At the HSE06 ΔSCF on r2SCAN+rVV10 geometries level, a C atom (bonded to 2 H, N and C; one of 2 alike) of intact adsorbed HNEt2 on amorphous HfO2 with 6.7 OH per nm² (coverage 0.84 per nm²) (remark: not checked against measurements; one small patch, and a learned potential made the glass) shows a core-level C 1s binding-energy shift (relative to C bonded to 2 H, N and C in gaseous HNEt2) of -0.84 eV.

According to HSE06 hybrid DFT, Al on Zn's site next to interstitial H in ZnTe [F-43m] (in its lowest form at each charge) (remark: the pair may not be bound; it may have changed its form; not checked against measurements) has a defect level (+2/0) above Ev with -2% biaxial strain in the (001) plane, in the energetically preferred orientation of 0.379 eV.

According to RPBE on rescaled r2SCAN geometries, a free-standing (111) slab, 1.19 nm thick, of silver (Ag) [Fm-3m, cubic] (5 atomic planes, ordered array of 6.9 Cl adatoms per nm² on the upper surface, at 300 K, current flow in the [10-1] direction) (remark: not checked against measurements; the adsorbed atoms are so close that they probably repel and overlap) has a ballistic conductance normalised to width of 9.90 G₀/nm, a ballistic conductance per unit area of 0.631 ×10¹⁵ S/m², a ratio of ballistic conductance per cross-sectional area to that of the bulk of 0.728, a bulk-normalized conductivity (CRTA, same τ as bulk) of 0.550 and a ballistic conductance normalised by that of the bare film for the same transport direction of 0.710.

According to PBE0-D3(BJ) on r2SCAN+rVV10 geometries, the reaction Ta-N + NH3 → Ta-NH2 + H-N of one molecule with one Ta-N bond in amorphous Ta3N5 network (at one representative 2.06 Å Ta–N bond, attacked Ta coordinated by 5 N, leaving N by 4 Ta at 100°, 112° and 134° to that bond) (remark: barely checked against measurements; a learned potential made the glass; other bonds change too; probably about 0.2 eV too low, to judge by coupled cluster on molecules; the search is unsure in glasses with a metal; includes the molecule's move from another atom, where it may react more easily; the attacked bond doesn't fully break) has a reaction barrier measured from the molecule's most stable state beside the bond of 1.57 eV.

At the DD-r2SCAN level, Li on Ga's site next to Mg on Ga's site in wurtzite GaN [P63mc] (net spin 2 μB at charge -1 and 1 μB at charge -2) (remark: the pair isn't bound at some charges; from an extrapolated curve; such values missed their lab check) shows a Franck–Condon shift dFC in charge state -1, from the geometry of charge state -2 of 0.64 eV and a Huang–Rhys factor in charge state -1, starting from the geometry of charge state -2 of 16.

According to optB88-vdW//rev-vdW-DF2, the reaction Cu(Cp)* + H* → Cu* + CpH* on Al/Cu-terminated η2-CuAl(001) (axes b < c < a) (remark: this method puts whole depositions too far uphill) has a ΔrE for separately adsorbed species of -0.23 eV.

According to PBE0-D3(BJ) on r2SCAN+rVV10 geometries, the reaction Si-Si + CH3OH → Si-OCH3 + H-Si of one molecule with one Si-Si bond in a-Si:H supercell of composition H12Si108 (hydrogen atomic fraction 10%) (lowest located in a site search for this bond type) (remark: the same calculation in r2SCAN+rVV10 missed its lab check on reaction energies; a learned potential made the glass; some cells of the glass have a lower form; includes a settling of the glass itself) has a reaction energy ΔE referenced to the isolated molecule and the bare glass, negative if favorable of -2.01 eV.

At the RPBE level, the O_Se–V_W center in 2H-tungsten diselenide [P63/mmc, hexagonal] (2H structure with measured lattice constants, Cs-symmetric defect in charge state -3) shows an interatomic distance d_O–W from the defect O, averaged over 2 adjacent W atoms of 1.969 angstrom.

According to r2SCAN ΔSCF on r2SCAN+rVV10 geometries, a surface O atom (bonded to 3 Al, and to W of the adsorbate; 0.2 Å below the adsorbate-free surface's top heavy atom; one of 2 alike) beside the adsorbed product of the step WF5* → WF4* + F* (earlier: WF6 dissociates at its bond to F) on bare (0001) surface of α-Al2O3 (θ = 0.73 nm⁻²) (remark: its lab check passed, but had no case like this; the product may have lower forms) has an O 1s binding energy (referenced to the vacuum level of the adsorbate-free surface, calibrated to one measured line) of 537.06 eV, a XPS chemical shift of O 1s from the substrate component of 1.73 eV, an initial-state term of ΔEB(O 1s) relative to the substrate line of 1.77 eV and a relaxation contribution to the O 1s chemical shift with respect to the substrate peak of -0.04 eV.

At the rev-vdW-DF2 with spin-orbit coupling level, a bilayer of ZrSSe (Se-Zr-S from the bottom) on ZrSSe (S-Zr-Se from the bottom) in AbC AcB stacking (sites lettered from the bottom, anions in capitals) (remark: not checked against measurements) shows a zone-center VBM energy with the top-side vacuum level set to zero of -5.777 eV, a fraction of the VBM probability density in layer 1 from the bottom of 77 %, a fraction of the VBM probability density in layer 2 from the bottom of 23 %, an E_CBM(M) − E_vac (top side) of -5.337 eV, a layer 1 contribution to the CBM (layers counted from the bottom) of 1 % and a layer 2 contribution to the CBM (layers counted from the bottom) of 99 %.

According to rev-vdW-DF2, an ordered monolayer of the thiol C12H26S (R-SH → RS* + ½ H2, R = dodecyl) on pristine NiAl(110) (coverage 3.46 molecules nm⁻², 2 per surface cell) has a number of gauche defects in the chains of 0 per cell, an average number of bonds between adsorbate and surface, Nb of 2 per molecule, an avg. bond length, adsorbate S to substrate Ni of 2.27 angstrom and an avg. bond length, adsorbate S to substrate Al of 2.37 angstrom.

At the rev-vdW-DF2//r2SCAN+rVV10 level, aniline adsorbed on bare rutile GeO2(110) (adsorbed as the whole molecule, 0.93 per square nanometre) (remark: depends on the slab's thickness) shows an E_ads (negative for stable adsorption) of -1.94 eV.

At the LAK on r2SCAN geometries level, a Ga atom (bonded to 4 O; 3.88 Å from the defect) at interstitial H (charge -1; as H on metal; nearest metals Zn at 1.6 Å, Ga at 1.7 Å, Ga at 3.0 Å, Ga at 3.1 Å and Ga at 3.6 Å) in amorphous Ga-Zn mixed oxide with a molar Ga-to-Zn ratio of 5:1 (remark: such values missed their lab check; a learned potential made the glass; usually not the lowest form at this charge) shows a ⁷¹Ga quadrupolar coupling constant C_Q of -17.1 MHz.

According to PBEsol on HSE06 geometries, Ni on Y's site in cubic Y2O3 [Ia-3] (charge -1, spin 1, on the Y site with 6 O at a mean 2.28 Å, about S6 symmetry, nucleus: Ni with 6 O at 2.24 Å, part of the defect and with the most spin) (remark: transition-metal guests' couplings missed their lab check; much of the isotropic part may be the PAW potential's error; the orbital term is left out, and may be large) has an A_iso(⁶¹Ni) of 60.0 MHz.

According to G0W0@ωB97X-D3(BJ)//ωB97X-D3(BJ), gaseous PMe2(NEt2) (name: (diethylamino)dimethylphosphine) has a binding energy of occupied level 7 counted down from the HOMO, degenerate levels counted once of 13.3 eV, a binding energy of occupied level 8 counted down from the HOMO, degenerate levels counted once of 13.8 eV, a binding energy of occupied level 9 counted down from the HOMO, degenerate levels counted once of 14.2 eV, a binding energy of occupied level 10 counted down from the HOMO, degenerate levels counted once of 14.6 eV, a binding energy of occupied level 11 counted down from the HOMO, degenerate levels counted once of 15.0 eV and a binding energy of occupied level 12 counted down from the HOMO, degenerate levels counted once of 16.1 eV.

According to RPBE, Pd at the Ir(111)/TiN(111) coincidence interface with Ti-terminated TiN (one impurity atom per 1.02 nm², near-coincidence match of 16:13 surface cells, in-plane rotation 13.9°, misfit accommodated by straining TiN 0.8% and 0.8%) (remark: the same calculation in r2SCAN missed its lab check; an idealized interface, with no sites tried inside the TiN; the conductor would break within itself first) has a ΔW_sep per solute atom (Rice-Wang), solute on the TiN fracture surface, negative for embrittlement of -1.09 eV.

At the r2SCAN+rVV10 level, the reaction Ge-Ge + CH3OH → Ge-OCH3 + H-Ge of one molecule with one Ge-Ge bond in amorphous GeSe network (mean value for 3 representative bonds) (remark: barely checked against measurements; a learned potential made the glass; probably about 0.2 eV too low, to judge by coupled cluster on molecules; many such bonds gave no path; at some sites the attacked bond doesn't fully break) shows a reaction barrier measured from the molecule's most stable state beside the bond of 2.02 eV.

According to r2SCAN meta-GGA, Sr/Si co-substituted wurtzite GaN with cation-site fractions of 25% Sr and 25% Si (fully relaxed, single Ga24Sr12Si12N48 SQS, single domain) (remark: the same calculation in r2SCAN+rVV10 missed its lab check; functionals disagree widely) has a piezoelectric strain coefficient d33 of -1.8 pm/V and a piezoelectric strain coefficient d33,f of a laterally clamped film, along c of -2.24 pm/V.

At the r2SCAN meta-GGA level, wurtzite Al0.67Sc0.33N containing 16.7 at.% yttrium relative to total cations (0% biaxially strained (0001) film, disorder represented by a single Al24Sc16Y8N48 SQS, concerted polarization flip through the flat-layered hexagonal structure) shows a spontaneous polarization Ps (half the switched charge along c) of 91.4 μC cm⁻².

At the PBEsol on r2SCAN geometries level, vacancy-assisted Ga migration in diniobium nitride (Nb2N) [P-31m, trigonal] (replacing niobium, with a niobium-site vacancy as its partner) (remark: not checked against measurements; activation energies built on it missed their lab check) shows an Em in the (001) plane of 3.17 eV, an upper bound on the migration barrier for three-dimensional diffusion of 3.50 eV and an energy of the highest solute–vacancy exchange transition state above the lowest-energy solute–vacancy pair of 0.46 eV.

At the HSE06 on r2SCAN geometries level, an O atom (neighbours Ga at 1.80 Å (which has 4 O), Ga at 2.00 Å (5 O), In at 2.15 Å (6 O); 3.67 Å from the defect) at an O vacancy holding one H (charge -1; as H on metal; the missing O was bonded to 1 In, 2 Ga and 1 Zn; nearest metals Ga at 1.7 Å, Zn at 2.1 Å, In at 2.3 Å, Ga at 2.6 Å and Ga at 3.4 Å) in a-In–Ga–Zn–O with cation ratio In:Ga:Zn = 1:4:1 (remark: such values missed their lab check; a learned potential made the glass; metals trap two of the electrons, and in HSE06 such forms are almost never as stable as charge +1; includes a lasting rearrangement of the glass; the sign means little, as η is near 1) shows a ¹⁷O quadrupolar coupling constant C_Q of -5.23 MHz and an EFG tensor asymmetry of 0.93.

At the ωB97M-V without VV10//ωB97X-D3(BJ) level, gaseous Hf(OMe)3(OSiMe3) (name: trimethoxo(trimethylsiloxo)hafnium) shows a μ_tot of 0.90 D.

At the PBEsol ΔSCF on r2SCAN+rVV10 geometries level, a surface Zr atom (bonded to 6 O, and to O of the adsorbate; 1.6 Å below the adsorbate-free surface's top heavy atom) beside intact adsorbed W(CO)6 on hydroxylated (-111) surface of monoclinic ZrO2 with 4.5 bridging OH groups per nm² (θ = 0.75 nm⁻²) (remark: its lab check passed, but had no case like this; less sure for a transition metal in a compound) shows a XPS chemical shift of Zr 3d5/2 from the substrate component of -0.18 eV.

At the r2SCAN molecular dynamics level, one impact of a neutral 50 eV Ar atom on clean TiN(100) (at normal incidence, aim 0.1 Å from the highest Ti, passing 0.10 Å from Ti at depth 0.2 Å and 0.10 Å from N at depth 2.2 Å, slab at T = 0 K, depths relative to the highest host atom (positive below, negative above)) (remark: one trajectory, not a mean) shows a lattice kinetic energy of the slab at time 30.2 fs of 31.37 eV, a lattice kinetic energy of the slab at time 46.9 fs of 23.78 eV, a lattice kinetic energy of the slab at time 61.9 fs of 13.98 eV, a lattice kinetic energy of the slab at time 75.8 fs of 12.49 eV, a lattice kinetic energy of the slab at time 90.8 fs of 10.93 eV and a lattice kinetic energy of the slab at time 106.1 fs of 12.71 eV.